DFT results

According to SOGGA, the (10-10) surface of PdNi3 (R-3m) (3.7 Å film) has a density of states within about 0.2 eV of the Fermi energy of 1.903 states/eV per atom, a spin polarisation near the Fermi level of -75.00 % and a largest on-site spin moment of 0.861 μB.
According to HSE06, Zn$_3$Ti (0001) (P6$_3$/mmc, No. 194) (8.5 Å thick layer) has a density of states within about 0.2 eV of the Fermi energy of 0.464 states/eV per atom.
At the PBEsol level, In$_2$Ir (110) (Fm-3m, No. 225) (4.5 Å thick layer) shows a density of states within about 0.2 eV of the Fermi energy of 0.599 states/eV per atom.
At the BLYP level, a (010) surface slab of Ni$_2$Pt (~11 Å thick) shows a density of states within about 0.2 eV of the Fermi energy of 1.468 states/eV per atom, a spin polarisation near the Fermi level of -58.97 % and a largest on-site spin moment of 0.735 μB.
According to r2SCAN, AlZr$_3$N (110) (Cmcm, No. 63) (6.4 Å thick layer) has a density of states within about 0.2 eV of the Fermi energy of 0.955 states/eV per atom.
At the PBEsol level, Zr$_3$YC$_2$S$_2$ (11-20) (P3m1, No. 156) (5.2 Å thick layer) shows a density of states within about 0.2 eV of the Fermi energy of 0.625 states/eV per atom.
At the HSE06 level, a (100) surface slab of PdZr$_2$H$_2$ (~8 Å thick, outermost H replaced by F) shows a density of states within about 0.2 eV of the Fermi energy of 0.484 states/eV per atom.
At the r2SCAN level, the (010) surface of Hf3Ti2C5 (Immm) (9.0 Å film) shows a density of states within about 0.2 eV of the Fermi energy of 0.157 states/eV per atom.